{"compound": "Re impurity at the (10-12) symmetric tilt boundary with [1-210] tilt axis in hexagonal close-packed Ru", "system": "1 solute atom per 0.69 nm²", "method": "RPBE", "remark": "the same calculation in r2SCAN missed its lab check", "solute segregation energy to the lowest-energy site from a substitutional site in bulk Ru (negative if bound) [eV]": -0.05}
{"compound": "Al at the Ru(0001)/TiN(111) coincidence interface with Ti-terminated TiN", "system": "one impurity atom per 1.01 nm², near-coincidence match of 16:13 surface cells, in-plane rotation 13.9°, misfit accommodated by straining TiN 0.3% and 0.3%", "method": "RPBE", "remark": "not checked against measurements; an idealized interface, with no sites tried inside the TiN", "solute segregation energy to the lowest-energy site from a substitutional site in bulk Ru (negative if bound) [eV]": -0.25}
{"compound": "Cu at the coincidence interface of Ru(0001) with β-Si₃N₄(0001)", "system": "on the most loosely packed Ru site, 1.58 nm²/solute, 25:3 matched surface cells, rotated 30°, Si₃N₄ strained by 2.6%/2.6%", "method": "DFT-r2SCAN", "remark": "not checked against measurements; an idealized interface, with no sites tried inside the Si3N4", "segregation energy relative to a substitutional site in bulk Ru (negative = favorable segregation) [eV]": -0.96}